First-principles data

When the junction between β-Ga1.75Al0.25O3 and β-Ga0.5Al1.5O3 on a (−201) β-Al0.5Ga1.5O3 substrate is calculated with a dielectric-dependent hybrid + SOC, the Ec(β-Ga0.5Al1.5O3) - Ec(β-Ga1.75Al0.25O3) is 1.06 eV, the calculated band gap of β-Ga1.75Al0.25O3 is 5.36 eV and the calculated band gap of β-Ga0.5Al1.5O3 is 6.79 eV.
When the junction between Cd0.5625Zn0.4375Te and Mg0.9375Zn0.0625Te on a (001) Zn0.1875Cd0.8125Te substrate is calculated with HSE06 + SOC, the Ec(Zn0.0625Mg0.9375Te) - Ec(Zn0.4375Cd0.5625Te) is 0.768 eV, the Ev(Zn0.4375Cd0.5625Te) - Ev(Zn0.0625Mg0.9375Te) is 0.711 eV, the calculated band gap of Cd0.5625Zn0.4375Te is 1.40 eV and the calculated band gap of Mg0.9375Zn0.0625Te is 2.88 eV.
We ran a dielectric-dependent hybrid + SOC on the junction between β-Al0.25In0.25Ga1.5O3 and β-Ga0.5Al1.5O3 on a (010) β-Al0.25Ga1.75O3 substrate and found that its Ec(β-Ga0.5Al1.5O3) - Ec(β-Al0.25In0.25Ga1.5O3) is 1.52 eV, its calculated band gap of β-Al0.25In0.25Ga1.5O3 is 5.04 eV and its calculated band gap of β-Ga0.5Al1.5O3 is 6.71 eV.
When the junction between GaSb0.375As0.625 and In0.5Ga0.5As0.875Sb0.125 on a (001) In0.375Al0.625As substrate is calculated with HSE06 + SOC, the Ec(In0.5Ga0.5As0.875Sb0.125) - Ec(GaAs0.625Sb0.375) is -0.390 eV, the Ev(GaAs0.625Sb0.375) - Ev(In0.5Ga0.5As0.875Sb0.125) is 0.104 eV, the calculated band gap of GaSb0.375As0.625 is 0.766 eV and the calculated band gap of In0.5Ga0.5As0.875Sb0.125 is 0.481 eV.
We ran HSE06 + SOC on the junction between Ga0.0625In0.9375As and In0.3125Al0.125Ga0.5625Sb on a (001) In0.875Al0.125As substrate and found that its Ec(In0.3125Al0.125Ga0.5625Sb) - Ec(In0.9375Ga0.0625As) is 0.972 eV, its Ev(In0.9375Ga0.0625As) - Ev(In0.3125Al0.125Ga0.5625Sb) is -0.701 eV, its calculated band gap of Ga0.0625In0.9375As is 0.322 eV and its calculated band gap of In0.3125Al0.125Ga0.5625Sb is 0.593 eV.
We ran HSE06 + SOC on the junction between Ga0.0625In0.9375As and In0.625Al0.375As0.25P0.75 on a (001) AlAs0.375Sb0.625 substrate and found that its Ec(In0.625Al0.375As0.25P0.75) - Ec(In0.9375Ga0.0625As) is 0.821 eV, its Ev(In0.9375Ga0.0625As) - Ev(In0.625Al0.375As0.25P0.75) is 0.380 eV, its calculated band gap of Ga0.0625In0.9375As is 0.334 eV and its calculated band gap of In0.625Al0.375As0.25P0.75 is 1.53 eV.
When Ge/Si on Si0.375Ge0.625(001) is calculated with HSE06 + SOC, the Ec(Si) - Ec(Ge) is -0.702 eV, the Ev(Ge) - Ev(Si) is 0.719 eV, the calculated band gap of Ge is 0.695 eV and the calculated band gap of Si is 0.711 eV. Experiment gives the interface of Si with Ge a conduction band offset of 0.222 eV (in size, 298 K, n-Ge on p-Si heterojunction, capacitance-voltage) and a valence band offset of 0.228 eV (in size, 298 K, n-Ge on p-Si heterojunction, capacitance-voltage).
When In0.1875Al0.8125As/GaAs0.0625Sb0.9375 on InP(001) is calculated with HSE06 + SOC, the Ec(GaAs0.0625Sb0.9375) - Ec(In0.1875Al0.8125As) is 0.124 eV, the Ev(In0.1875Al0.8125As) - Ev(GaAs0.0625Sb0.9375) is -1.19 eV, the calculated band gap of In0.1875Al0.8125As is 1.75 eV and the calculated band gap of GaAs0.0625Sb0.9375 is 0.688 eV.
We ran a dielectric-dependent hybrid + SOC on NaTaO3/CaTiO3 on CaTiO3(001) (remark: this method failed a lab check: barrier for electrons) and found that its Ec(CaTiO3) - Ec(NaTaO3) is -0.121 eV.
We ran HSE06 + SOC on the junction between GaSb0.8125As0.1875 and AlAs on a (110) AlAs0.71Sb0.29 substrate and found that its Ec(AlAs) - Ec(GaAs0.1875Sb0.8125) is 0.0755 eV, its Ev(GaAs0.1875Sb0.8125) - Ev(AlAs) is 1.31 eV, its calculated band gap of GaSb0.8125As0.1875 is 0.490 eV and its calculated band gap of AlAs is 1.87 eV.
When the junction between Al0.5In0.5As and Ga0.375In0.625As on a (001) InP substrate is calculated with HSE06 + SOC, the Ec(In0.625Ga0.375As) - Ec(In0.5Al0.5As) is -0.595 eV, the Ev(In0.5Al0.5As) - Ev(In0.625Ga0.375As) is -0.298 eV, the calculated band gap of Al0.5In0.5As is 1.43 eV and the calculated band gap of Ga0.375In0.625As is 0.536 eV.
When the junction between Cd0.3125Hg0.6875Te and Zn0.1875Cd0.625Mg0.1875Se0.125Te0.875 on a (001) CdTe substrate is calculated with HSE06 + SOC, the Ec(Zn0.1875Cd0.625Mg0.1875Se0.125Te0.875) - Ec(Hg0.6875Cd0.3125Te) is 0.934 eV, the Ev(Hg0.6875Cd0.3125Te) - Ev(Zn0.1875Cd0.625Mg0.1875Se0.125Te0.875) is 0.420 eV, the calculated band gap of Cd0.3125Hg0.6875Te is 0.105 eV and the calculated band gap of Zn0.1875Cd0.625Mg0.1875Se0.125Te0.875 is 1.46 eV.